Computed values

vapor-phase oxidative addition Ir(Me-amd)(CO)$_2$ + CH$_3$CH$_2$I ⟶ Ir(Me-amd)(C$_2$H$_5$)I(CO)$_2$, Me-amd: N,N'-dimethylacetamidinate / PW6B95-D3(BJ)//ωB97X-D3(BJ) (remark: the same calculation in ωB97M-V missed its lab check on transition metals' reaction enthalpies; the path may end in a higher isomer of the product) / ΔH of reaction at 298 K -90.5 kJ mol⁻¹
*CH$_3$CH$_2$I → *CH$_2$CH$_2$I + *H on Mo(110) predosed with iodine to 5.3 atoms nm⁻², surface cell area 1.12 nm² / optB88-vdW//rev-vdW-DF2 (remark: the same calculation in rev-vdW-DF2 missed its lab check on clean surfaces' barriers; the barrier may be too high, as the path starts above the reactants' lowest state; the saddle is mainly another motion than the bond's breaking; further bonds break past the saddle) / activation energy (E$_a$) relative to the adsorbed reactant state 0.54 eV
reaction Rh(MeCp)(chd)* → Rh(MeCp)* + chd* on Rh(211) precovered with 7.3 CO per nm², 1.78 nm² cell, chd: 1,3-cyclohexadiene / harmonic transition-state theory on rev-vdW-DF2 (remark: this method missed its lab check on clean surfaces' barriers; the saddle has no imaginary mode on a rigid slab; the layer rearranges into a higher form than its reference, and a lower one may exist; the saddle is mainly another motion than the bond's breaking; may be too fast, as any rise to the separated fragments isn't counted) / log10 of the forward rate coefficient in s⁻¹ at 200 °C -3.7 / log10 of the forward rate coefficient in s⁻¹ at 300 °C -0.9 / log10 of the forward rate coefficient in s⁻¹ at 400 °C 1.1 / log10 of the reactive sticking coefficient at 300 °C, neglecting site blocking by the layer -0.1
orthorhombic molybdenum trioxide, Cu interstitial defect (Cu$_\text{i}$) / HSE06 hybrid DFT / shortest Cu–O bond length, q = +3 1.90 angstrom / shortest Cu–O bond length, q = +2 1.89 angstrom / shortest Cu–O bond length, q = +1 1.92 angstrom / shortest Cu–O bond length, q = 0 1.88 angstrom
CaMgSi$_2$O$_6$ (amorphous), reaction Mg-O + NH3 → Mg-NH2 + H-O of one molecule with one Mg-O bond, at one 1.99 Å bond picked as typical, with the attacked Mg bonded to 5 O, and the leaving O to 1 Si, 1 Mg and 1 Ca at angles of 101° and 114° to the bond, with the molecule beside it, before it reacts / r2SCAN+rVV10 (remark: a learned potential made the glass; other bonds change too) / net Bader charge of the magnesium atom under attack 1.69 e / atoms-in-molecules (AIM) net charge of the leaving oxygen -1.61 e / net Bader charge on the reacting molecule's N -1.25 e / partial charge (Bader) on the transferred H 0.41 e
A-lanthanum oxide, Zr dopant on a La site next to a N dopant on an O site (ZrLa–NO), charge 0, on the O site with 4 La at 2.37 to 2.45 Å, atom: O with 1 Zr at 2.05 Å and 3 La at 2.46 to 2.61 Å, 2.0 Å from the defect / r2SCAN ΔSCF (remark: such values missed their lab check) / ΔE$_B$(O 1s) relative to the same site in the perfect lattice 0.44 eV / O 1s XPS chemical shift vs. the mean of all oxygen sites in the defect-free crystal 0.57 eV / initial-state component of the oxygen 1s XPS chemical shift, referenced to the same crystallographic site in the defect-free host 0.44 eV / screening contribution to the O 1s binding-energy shift with respect to the corresponding site in the pristine crystal 0.00 eV
baddeleyite (zirconia), Os dopant on a Zr site (OsZr), charge -1, spin 1/2, about C1 symmetry, nucleus: Zr with 7 O at 2.06 to 2.26 Å, 3.19 Å from the atom with the most spin / HSE06 hybrid DFT / Voronoi spin population of the atom 0.000 electrons / N$_s$↑ − N$_s$↓ in the atom's PAW sphere 0.002 electrons / d contribution to the site's PAW-sphere spin magnetisation -0.001 electrons
thermal W ALD on W(110) with W((CH$_3$)$_3$CN)2(N(CH$_3$)$_2$)2 as the precursor and then Zn(C$_2$H$_5$)$_2$ as the co-reactant, doses: 10 Pa for 2 s then 100 Pa for 10 s, with 5 s purges / a mean-field microkinetic model on RPBE//rev-vdW-DF2 (worse than guessing on published processes) (remark: this model missed its lab check; the model has no sink for the precursor's carbon, so any that stays limits growth; no growth of W, with solid C favoured; that may be false, as this functional puts deposition too far uphill) / net growth per cycle of tungsten at a deposition temperature of 100 °C 0.00 atoms/nm² / net growth per cycle of tungsten at a deposition temperature of 200 °C 0.00 atoms/nm² / net growth per cycle of tungsten at a deposition temperature of 300 °C 0.00 atoms/nm² / net growth per cycle of tungsten at a deposition temperature of 400 °C 0.00 atoms/nm²